Calculated properties

Calculations on Li2ZnSnSe4 in Pc with r2SCAN+rVV10 yield a heat of formation of -0.93 eV/atom.
Calculations on NiMgN in P-6m2 with r²SCAN yield a mean atomic volume of 13.6 Å^3/atom.
Calculations on La4BiO9S3H in Pc with HSE06 with spin-orbit coupling yield a CBM spin splitting (HSE06) of 152 meV, a HSE06 Rashba coefficient αR at the CBM of 1.69 eV Å, a fraction of the CBM spin texture along a single axis (HSE06) of 96 % and an overall uniaxial spin fraction at the conduction band minimum in HSE06 of 94 %.
Calculations on Mg2Zr2Se2S3 in P-3m1 with r2SCAN, for the best-conducting or the mean polarisation yield a lowest plasmon energy for the electric field along the most conductive direction or averaged over directions of 19.09 eV.
Calculations on RbGeBrCl2 in Pna21 with at 0 K, r2SCAN yield a largest linear electro-optic coefficient at constant strain of 14.49 pm/V, a maximum clamped electro-optic figure of merit n³r of 93.8 pm/V and a clamped (n³r/ε)_max with ε along the field of 11.43 pm/V.
Calculations on (NO2)H4F5 in C2 with BSE on r2SCAN yield a N K-edge linear dichroism of 22.801 Mb and a Bethe-Salpeter exciton binding energy Eb of the first N 1s absorption peak of 9.3 eV.
With r2SCAN+rVV10, we obtain for CsKI2 in Fm-3m a net magnetic moment μ of 0.00 μ_B/atom.
Calculations on CaLiSb in F-43m with DD-RSH-CAM with spin-orbit coupling yield a theoretical band gap of 2.29 eV.
Calculations on PdMg6 in I4/mmm (wavelength: 532, thickness: 10) with GGA-PBE yield a lowest plasma energy ħω_p over all polarisations of 7.01 eV, a reflectivity at 532 nm of 89 %, a plasmonic quality factor −ε1/ε2 at 532 nm of 3.77, a L* of 96, an a* (redness/greenness) of 0.00 and a CIELAB yellow-blue coordinate b* of 2.
Calculations on Os3NaO9 in P-3m1 with GGA-PBEsol yield a heat of formation of -1.17 eV/atom.
Calculations on ScKTe2 in R-3m with G0W0 from r2SCAN (with r2SCAN's spin-orbit coupling added) yield a theoretical lowest direct G₀W₀ quasiparticle gap including SOC of 2.44 eV and a theoretical minimum direct gap minus fundamental gap from G0W0 with spin-orbit coupling of 0.61 eV.
With GGA-PBEsol, we obtain for CdCaLi in Imma (wavelength: 633, thickness: 10) a lowest plasma energy ħω_p over all polarisations of 4.57 eV, a principal plasma energy ratio ħω_p,mid/ħω_p,max of 0.74, a reflectivity at 633 nm of 78 %, a plasmonic quality factor −ε1/ε2 at 633 nm of 1.90, a L* of 90 and an a* (redness/greenness) of -3.
Calculations on NbMoOsPt in Pmm2 with DFT-LDA yield a heat of formation of -0.25 eV/atom.
With r²SCAN, we obtain for ReVO6 in P4mm a heat of formation of -1.97 eV/atom.
With r²SCAN, we obtain for Zn5Sr in P6/mmm a heat of formation of -0.24 eV/atom.
Calculations on Zn4Ge3Mo3O16 in Pmc21 with r2SCANh yield a heat of formation of -1.88 eV/atom.
With r²SCAN, we obtain for cesium dimolybdate in C2/c a density of 3.92 g cm⁻³ and a cohesive energy per atom of 5.19 eV/atom.
With r2SCAN+D4, we obtain for NO2ClF2 in P1 a density of 2.02 g cm⁻³ and an energy relative to competing phases of 31 meV/atom.
Calculations on In3Cu3Te4I4 in P-4 with r2SCAN+rVV10 yield a mean atomic volume of 33.2 Å^3/atom.
With r²SCAN, we obtain for WTaCsN4 in P63 a net magnetic moment μ of 0.00 μ_B/atom.
With r2SCAN+rVV10, we obtain for BeSnF4 in C2/c a net magnetic moment μ of 0.00 μ_B/atom.
With a learned potential, harmonic, on a structure that the potential relaxed and DFT didn't, we obtain for KBaNb2N4 in Pmma a lowest zone-center optical phonon frequency (MLIP, imaginary shown as negative) of -54 cm⁻¹, an ω_max(Γ) (MLIP, no LO-TO splitting) of 873 cm⁻¹, a phonon ω_min over cell-doubling q (ML potential, < 0 if imaginary) of -100 cm⁻¹, a largest imaginary phonon frequency from a machine-learning potential (given as negative, 0 if none) of -124 cm⁻¹ and a MLIP maximum phonon frequency of 873 cm⁻¹.
With r²SCAN, we obtain for Au3Cs in P-62m a mean atomic volume of 31.9 Å^3/atom.
Calculations on ScGeTe3 in R-3 with HSE yield a theoretical minimum direct band gap of 1.62 eV.
Calculations on Ti2CaO4 in C2/m with r2SCAN+rVV10 yield a heat of formation of -3.21 eV/atom.
With PBEsol, Reuss's bound at 300 K, we obtain for MoHf2B2 in P4/mbm a Reuss-averaged bulk modulus at room temperature (PBEsol) of 213 GPa.
With DD-r2SCANH, we obtain for lithium scandate in I41/amd a theoretical band gap of 6.95 eV.
Calculations on sodium hydrogen selenide in Pmn21 with GGA-PBEsol yield a density of 3.02 g cm⁻³.
Calculations on CaO2C2N2 in C2/m with r2SCAN+rVV10 yield a min. optical phonon freq. of 120 cm⁻¹, a highest optical phonon frequency for q → 0 including the nonanalytic term of 2365 cm⁻¹ and a total hyperbolic bandwidth of 339 cm⁻¹.
Calculations on Nb2NS2 in P-3m1 (wavelength: 633, thickness: 10) with r2SCAN, from the optical spectrum yield a free-carrier plasma energy of 4.10 eV.
With r²SCAN, we obtain for SrBi2O3(TeO3) in Cmc21 a dh of 1.7 pC/N, an algebraically smallest principal piezoelectric strain constant under a polar-axis field of -4.5 pC/N, a largest shear piezoelectric strain constant of 17.3 pC/N and a k²_max (thickness-shear mode) of 3.8 %.
Calculations on InNbO3 in R3m with r²SCAN yield a density of 6.19 g cm⁻³, an energy relative to competing phases of 180 meV/atom and a cohesive energy per atom of 5.64 eV/atom.